Calculated properties

hexagonal CuDy3GeS7 (P63, no. 173), (10-10) surface, terminated by half a plane of Cu, with 2 S beneath, from the bulk band edges by DFT-r2SCAN (remark: 4f levels left out) => ionization potential 5.66 eV
BiTeI (P21/m), interstitial Te by r2SCAN+rVV10 with HSE06 band edges (remark: further charges may be stable) => ZPL position for electron capture by a center of charge +1 1.08 eV, E_rel (e⁻ capture at q = +1) 0.24 eV, emission peak energy for radiative electron capture in charge state +1 0.83 eV, PL band width W(300 K) for electron capture by the +1 state 0.27 eV
CaSn3 (Pm-3m), (100) surface, ending in half a plane of Sn over CaSn by DFT-r2SCAN => direction-averaged surface stress (tensile positive) 0.2 N/m
B2 NiAl (Pm-3m), dilute Y solute by DFT-r2SCAN (remark: it replaces Al; with a chemical potential of -1.14 eV for the replaced atom) => solution energy E_sol (elemental solute reference) 1.08 eV
monoclinic F6Sn2Zn (C2/m, no. 12) by DFT-HSE06 => computed Eg (1L) 4.61 eV
orthorhombic PdS4U2 (Fdd2, no. 43), (121) surface, U-terminated, with 3 S beneath, from the bulk band edges by DFT-r2SCAN => E_vac − E_CBM 4.17 eV
orthorhombic Ho2S4Sr (Pnma, no. 62), (001) surface, S-terminated, with S and Sr beneath by DFT-r2SCAN => surface energy per unit area 0.71 J/m^2
monoclinic CrRh2Te4 (C2/m, no. 12), (20-1) surface, Te-terminated, with Rh beneath by DFT-r2SCAN => direction-averaged surface stress (tensile positive) 0.9 N/m
cubic double perovskite barium yttrium tantalate, K_Ba by r2SCAN with HSE06 band edges (remark: The perfect crystal gains by a distortion that a defect or a carrier set off in another calculation, so it is probably unstable at 0 K, and these numbers are for the undistorted form) => unpaired-spin count for q = +1 0.00, unpaired-spin count for q = 0 1, unpaired-spin count for q = -1 0.00
tetragonal ErFS (P4/nmm, no. 129), (101) surface, S-terminated, with F beneath, from the bulk band edges by DFT-HSE06 (remark: 4f levels left out) => ionization potential 7.02 eV
alpha-Al2O3 (R-3c), Ca on Al's site next to N on O's site by PBE0 (remark: the host may rearrange around Ca_Al–N_O(+2)) => E_bind (Ca_Al⁰ + N_O²⁺ → (Ca_Al–N_O)²⁺, positive if bound) 3.10 eV
orthorhombic B4Nb3 (Immm, no. 71), (001) surface, Nb-terminated, with B beneath by DFT-r2SCAN => E_vac − EF 3.93 eV; vs experimental value: B4Nb3 (Immm): work function 3.89 eV (298 K)